Simulation summary

crystal  symmetry  method  result
MgZn2SSe2  Cmc21  PET-OMat-S (machine-learned potential)  isotropic shear modulus μ (Hill approximation) 23.88 GPa; VRH-averaged elastic modulus E 62.67 GPa; Hill-averaged Poisson ratio 0.312; speed of sound (longitudinal, polycrystalline) 4.638 km/s; speed of sound (shear waves, polycrystal) 2.423 km/s; Debye temperature from elastic wave velocities 281.8 K
Li8AgAuBr6  Immm  PET-OMAD-S (machine-learned potential)  isotropic shear modulus μ (Hill approximation) 16.28 GPa; VRH-averaged elastic modulus E 40.66 GPa; Hill-averaged Poisson ratio 0.249; speed of sound (longitudinal, polycrystalline) 3.320 km/s; speed of sound (shear waves, polycrystal) 1.920 km/s; Debye temperature from elastic wave velocities 234.8 K
NiCu4S5  I-4  MACE-MPA-0 (machine-learned potential)  isotropic shear modulus μ (Hill approximation) 21.18 GPa; VRH-averaged elastic modulus E 58.06 GPa; second-order elastic constant C11 97.91 GPa; second-order elastic constant C12 60.06 GPa; second-order elastic constant C13 67.14 GPa; second-order elastic constant C33 88.64 GPa
PdCuIn2Bi4  P3m1  PET-OMat-S (machine-learned potential)  isotropic shear modulus μ (Hill approximation) 8.78 GPa; VRH-averaged elastic modulus E 24.90 GPa; second-order elastic constant C11 66.35 GPa; second-order elastic constant C12 46.44 GPa; second-order elastic constant C13 41.04 GPa; second-order elastic constant C33 62.25 GPa
IrBiO4  C2/c  MACE-MPA-0 (machine-learned potential)  isotropic shear modulus μ (Hill approximation) 49.26 GPa; VRH-averaged elastic modulus E 120.6 GPa; Hill-averaged Poisson ratio 0.224; speed of sound (longitudinal, polycrystalline) 3.729 km/s; speed of sound (shear waves, polycrystal) 2.224 km/s; Debye temperature from elastic wave velocities 312.3 K
RbTaBr3  P63/mmc  PET-OMat-S (machine-learned potential)  isotropic shear modulus μ (Hill approximation) 7.31 GPa; VRH-averaged elastic modulus E 18.97 GPa; second-order elastic constant C11 19.60 GPa; second-order elastic constant C12 16.87 GPa; second-order elastic constant C13 -3.67 GPa; second-order elastic constant C33 95.01 GPa
NaNbO2  P-6m2  MACE-MPA-0 (machine-learned potential)  isotropic shear modulus μ (Hill approximation) 60.78 GPa; VRH-averaged elastic modulus E 159.3 GPa; second-order elastic constant C11 324.0 GPa; second-order elastic constant C12 119.8 GPa; second-order elastic constant C13 34.97 GPa; second-order elastic constant C33 259.7 GPa
Ca3Ag3SbP2  P-6  GGA-PBEsol  isotropic shear modulus μ (Hill approximation) 40.48 GPa; VRH-averaged elastic modulus E 101.8 GPa; second-order elastic constant C11 121.0 GPa; second-order elastic constant C12 42.54 GPa; second-order elastic constant C13 45.25 GPa; second-order elastic constant C33 119.9 GPa
B2Al3AsSb4  Cm  PET-OMat-S+D3(BJ) (machine-learned potential)  isotropic shear modulus μ (Hill approximation) 36.70 GPa; VRH-averaged elastic modulus E 93.70 GPa; Hill-averaged Poisson ratio 0.277; hardness (Vickers, empirical estimate) 5.542 GPa; speed of sound (longitudinal, polycrystalline) 5.000 km/s; speed of sound (shear waves, polycrystal) 2.779 km/s
Mg3Sb2O8  Cmce  PET-OMat-S (machine-learned potential)  isotropic shear modulus μ (Hill approximation) 56.37 GPa; VRH-averaged elastic modulus E 141.1 GPa; Hill-averaged Poisson ratio 0.252; speed of sound (longitudinal, polycrystalline) 6.098 km/s; speed of sound (shear waves, polycrystal) 3.512 km/s; Debye temperature from elastic wave velocities 501.3 K
Ag3InAl2Se6  I212121  MACE-MPA-0 (machine-learned potential)  isotropic shear modulus μ (Hill approximation) 14.45 GPa; VRH-averaged elastic modulus E 39.31 GPa; energy difference ΔE with respect to the I-4 ordered configuration 1.859 meV atom⁻¹; Hill-averaged Poisson ratio 0.361; speed of sound (longitudinal, polycrystalline) 3.631 km/s; speed of sound (shear waves, polycrystal) 1.696 km/s
Ni2CoCuIn2  P3m1  MACE-MPA-0 (machine-learned potential)  isotropic shear modulus μ (Hill approximation) 32.73 GPa; VRH-averaged elastic modulus E 90.77 GPa; second-order elastic constant C11 223.4 GPa; second-order elastic constant C12 104.1 GPa; second-order elastic constant C13 75.77 GPa; second-order elastic constant C33 241.6 GPa